Simulation summary

We ran RPBE//r²SCAN+rVV10 on the reaction S(g) → S(surface) on initially bare NiSi(010), in the setting Pnma, whose b is the shortest axis, after adsorbing 0.9 S per nm² (1.13 nm² cell) (remark: not checked against measurements; a rebuilt layer, which a real surface needn't reach; the starting surface has a lower form) and found that its ΔE_r averaged over coverage from 0 to this value is -4.27 eV. We ran finite-field PBEsol on those unreacted O-H bonds that were held in place (3 per cell) around the step O-H* + WF6 → O-WF5* + HF on a-InGaZnO4 (6.9 OH/nm²) (1.2 nm² surface cell) (remark: not checked against measurements; one small patch, and a learned potential made the glass; the product may have lower forms; each bond is taken as a local mode) and found that its summed IR stretch intensity (after the step, E ⊥ surface) is 57 km/mol. When β-Si3N4(0001) (6.0 OH/nm², 6.0 NH/nm²) after uptake of 4.0 HCl/nm² (1.50 nm² supercell) is calculated with r²SCAN+rVV10 (remark: a rebuilt layer, which a real surface needn't reach; the starting surface has a lower form), the ⟨q_Bader⟩ before modification, lifted surface Si bonded to 2 added Cl is 3.25 e and the final mean Bader charge on lifted surface Si with 2 bonds to added Cl is 3.21 e. When a Ga atom (bonded to 4 O; 3.25 Å from the defect) at interstitial H (charge -1; as a hydroxyl; nearest metals Ga at 2.5 Å, Zn at 2.6 Å, Ga at 2.7 Å, Zn at 2.8 Å and Ga at 3.0 Å) in a-GaZnO (Ga:Zn = 5:1) is calculated with DFT-r2SCAN (remark: not checked against measurements; a learned potential made the glass; metals trap two of the electrons; without the cell's charged background, about 0.2 eV higher per unit of positive charge; with the core hole its sign may differ), the Ga 1s XPS binding energy shift (initial-state approximation) referenced to the mean of all Ga sites in the defect-free film is 0.42 eV and the Ga 1s BE shift (initial state only, same atom, defective minus pristine) is 0.41 eV.